At the r2SCAN+rVV10 level, amorphous As5Se85Te10 (remark: a learned potential made the glass) shows a density (d) of 4.398 g/cm^3, a modulus of elasticity of 13.0 GPa, a mean coordination number ⟨r⟩ of 2.07, an average bond distance of 2.420 angstrom and a per-atom formation energy of 0.0855 eV atom⁻¹. At the r2SCAN+rVV10 level, amorphous Si0.57Al0.3Y0.13O1.78 (remark: a learned potential made the glass) shows a density (d) of 2.811 g/cm^3, a modulus of elasticity of 79.3 GPa, a mean cation coordination number of 4.35, an average bond distance of 1.799 angstrom and a per-atom formation energy of -3.13 eV atom⁻¹. According to r2SCAN+rVV10, amorphous As0.5Te0.33Ga0.17 (remark: a learned potential made the glass) has a density (d) of 5.184 g/cm^3, a modulus of elasticity of 26.9 GPa, a mean coordination number ⟨r⟩ of 3.00, an average bond distance of 2.579 angstrom and a per-atom formation energy of -0.0308 eV atom⁻¹. According to a learned potential, amorphous As44Ge15Te41 has a mass per unit volume of 5.112 g/cm^3, a number density of atoms of 32.01 atoms/nm³ and an average coordination of 2.808. According to DFT (r2SCAN), amorphous Co0.74B0.26 (remark: a learned potential made the glass) has a density (d) of 8.209 g/cm^3, a mean coordination number ⟨r⟩ of 12.1, an average bond distance of 2.367 angstrom and a per-atom formation energy of 0.00613 eV atom⁻¹. According to r2SCAN+rVV10, amorphous Si26Se50S24 (remark: a learned potential made the glass) has a density (d) of 2.972 g/cm^3, a modulus of elasticity of 12.1 GPa, a mean coordination number ⟨r⟩ of 2.52, an average bond distance of 2.244 angstrom and a per-atom formation energy of -0.380 eV atom⁻¹. According to r2SCAN+rVV10, amorphous S0.56Sb0.26Ge0.18 (remark: a learned potential made the glass) has a density (d) of 3.750 g/cm^3, a modulus of elasticity of 21.2 GPa, a mean coordination number ⟨r⟩ of 2.64, an average bond distance of 2.413 angstrom and a per-atom formation energy of -0.206 eV atom⁻¹. At the r2SCAN+rVV10 level, amorphous La0.5Pb0.5O1.25 (remark: a learned potential made the glass) shows a density (d) of 7.102 g/cm^3, a modulus of elasticity of 43.9 GPa, a mean cation coordination number of 4.80, an average bond distance of 2.385 angstrom and a per-atom formation energy of -2.52 eV atom⁻¹. At the r2SCAN+rVV10 level, amorphous Ti65Bi20Pb15 oxide (remark: a learned potential made the glass) shows a density (d) of 5.855 g/cm^3, a modulus of elasticity of 80.6 GPa, a mean cation coordination number of 5.67, an average bond distance of 2.124 angstrom and a per-atom formation energy of -2.74 eV atom⁻¹. At the r2SCAN+rVV10 level, amorphous Ti85Bi10W5 oxide (remark: a learned potential made the glass) shows a density (d) of 4.826 g/cm^3, a modulus of elasticity of 114 GPa, a mean cation coordination number of 5.80, an average bond distance of 1.987 angstrom and a per-atom formation energy of -3.07 eV atom⁻¹. At the DFT (r2SCAN) level, amorphous Co0.38Fe0.38B0.24 (remark: a learned potential made the glass) shows a density (d) of 7.745 g/cm^3, a mean coordination number ⟨r⟩ of 12.2, an average bond distance of 2.419 angstrom and a per-atom formation energy of -0.0114 eV atom⁻¹. According to r2SCAN+rVV10, amorphous Ge25Te39Se36 (remark: a learned potential made the glass) has a density (d) of 4.834 g/cm^3, a modulus of elasticity of 17.7 GPa, a mean coordination number ⟨r⟩ of 2.53, an average bond distance of 2.526 angstrom and a per-atom formation energy of -0.0694 eV atom⁻¹. According to r2SCAN+rVV10, amorphous Si oxynitride with 46% N (remark: a learned potential made the glass) has a density (d) of 2.657 g/cm^3, a modulus of elasticity of 152 GPa, a mean cation coordination number of 3.99, an average bond distance of 1.690 angstrom and a per-atom formation energy of -1.96 eV atom⁻¹. According to a learned potential, amorphous S0.4Ge0.34As0.19Sb0.07 has a mass per unit volume of 3.894 g/cm^3, a number density of atoms of 38.90 atoms/nm³ and an average coordination of 2.942. At the r2SCAN+rVV10 level, amorphous Si79Al21 oxynitride with 32% N (remark: a learned potential made the glass) shows a density (d) of 2.704 g/cm^3, a modulus of elasticity of 129 GPa, a mean cation coordination number of 4.05, an average bond distance of 1.704 angstrom and a per-atom formation energy of -2.29 eV atom⁻¹. According to r2SCAN+rVV10, amorphous silicon boron oxynitride (Si0.64B0.36O1.463N0.238) (remark: a learned potential made the glass) has a density (d) of 2.166 g/cm^3, a modulus of elasticity of 62.2 GPa, a mean cation coordination number of 3.60, an average bond distance of 1.567 angstrom and a per-atom formation energy of -2.51 eV atom⁻¹. At the r2SCAN+rVV10 level, amorphous Ta0.74Si0.26O2.37 (remark: a learned potential made the glass) shows a density (d) of 5.867 g/cm^3, a modulus of elasticity of 73.1 GPa, a mean cation coordination number of 5.01, an average bond distance of 1.872 angstrom and a per-atom formation energy of -2.98 eV atom⁻¹. At the a learned potential level, amorphous As24Ge11.5Te56.1Se8.4 shows a mass per unit volume of 5.176 g/cm^3, a number density of atoms of 29.81 atoms/nm³ and an average coordination of 2.574. According to a learned potential, amorphous S0.45Ge0.36Si0.19 has a mass per unit volume of 2.755 g/cm^3, a number density of atoms of 36.14 atoms/nm³ and an average coordination of 3.065. At the r2SCAN+rVV10 level, amorphous Ta93Bi7 oxide (remark: a learned potential made the glass) shows a density (d) of 7.456 g/cm^3, a modulus of elasticity of 86.2 GPa, a mean cation coordination number of 5.63, an average bond distance of 1.975 angstrom and a per-atom formation energy of -2.94 eV atom⁻¹. At the r2SCAN+rVV10 level, amorphous Zn0.64W0.2Ge0.16O1.56 (remark: a learned potential made the glass) shows a density (d) of 5.673 g/cm^3, a modulus of elasticity of 69.1 GPa, a mean cation coordination number of 4.50, an average bond distance of 1.924 angstrom and a per-atom formation energy of -1.82 eV atom⁻¹. According to r2SCAN+rVV10, amorphous Si69Al24Ca7 oxynitride with 22% N (remark: a learned potential made the glass) has a density (d) of 2.654 g/cm^3, a modulus of elasticity of 108 GPa, a mean cation coordination number of 4.20, an average bond distance of 1.778 angstrom and a per-atom formation energy of -2.58 eV atom⁻¹. At the r2SCAN+rVV10 level, amorphous As5S50Te45 (remark: a learned potential made the glass) shows a density (d) of 4.207 g/cm^3, a modulus of elasticity of 15.9 GPa, a mean coordination number ⟨r⟩ of 2.15, an average bond distance of 2.466 angstrom and a per-atom formation energy of 0.114 eV atom⁻¹. At the r2SCAN+rVV10 level, amorphous Ga50Ge20W20Si10 oxide (remark: a learned potential made the glass) shows a density (d) of 4.718 g/cm^3, a modulus of elasticity of 60.4 GPa, a mean cation coordination number of 4.51, an average bond distance of 1.828 angstrom and a per-atom formation energy of -2.07 eV atom⁻¹. At the r2SCAN+rVV10 level, amorphous Zr59Ti23Bi18 oxide (remark: a learned potential made the glass) shows a density (d) of 5.916 g/cm^3, a modulus of elasticity of 111 GPa, a mean cation coordination number of 6.20, an average bond distance of 2.130 angstrom and a per-atom formation energy of -3.22 eV atom⁻¹. According to DFT (r2SCAN), amorphous Co0.85Zr0.08Nb0.07 (remark: a learned potential made the glass) has a density (d) of 8.670 g/cm^3, a mean coordination number ⟨r⟩ of 12.6, an average bond distance of 2.598 angstrom and a per-atom formation energy of 0.0362 eV atom⁻¹. At the r2SCAN+rVV10 level, amorphous Ti0.43Ge0.3Al0.27O1.86 (remark: a learned potential made the glass) shows a density (d) of 3.767 g/cm^3, a modulus of elasticity of 96.3 GPa, a mean cation coordination number of 4.81, an average bond distance of 1.853 angstrom and a per-atom formation energy of -2.76 eV atom⁻¹. At the r2SCAN+rVV10 level, amorphous Zn0.55Si0.28Sn0.17O1.45 (remark: a learned potential made the glass) shows a density (d) of 4.797 g/cm^3, a modulus of elasticity of 91.7 GPa, a mean cation coordination number of 4.46, an average bond distance of 1.915 angstrom and a per-atom formation energy of -2.08 eV atom⁻¹. According to DFT (r2SCAN), amorphous Co0.64Mo0.15B0.14Ge0.07 (remark: a learned potential made the glass) has a density (d) of 8.809 g/cm^3, a mean coordination number ⟨r⟩ of 12.1, an average bond distance of 2.497 angstrom and a per-atom formation energy of 0.0843 eV atom⁻¹. At the r2SCAN+rVV10 level, amorphous silicon aluminum yttrium oxynitride (Si0.62Al0.3Y0.08O0.813N0.665) (remark: a learned potential made the glass) shows a density (d) of 3.090 g/cm^3, a modulus of elasticity of 158 GPa, a mean cation coordination number of 4.22, an average bond distance of 1.811 angstrom and a per-atom formation energy of -2.18 eV atom⁻¹. At the DFT (r2SCAN) level, amorphous Mo0.45B0.4Co0.1W0.05 (remark: a learned potential made the glass) shows a density (d) of 9.197 g/cm^3, a mean coordination number ⟨r⟩ of 11.5, an average bond distance of 2.525 angstrom and a per-atom formation energy of -0.0851 eV atom⁻¹. According to a learned potential, amorphous Si0.41Y0.3Al0.29O1.7 has a mass per unit volume of 3.397 g/cm^3, a number density of atoms of 75.49 atoms/nm³ and a mean cation coordination number of 4.876.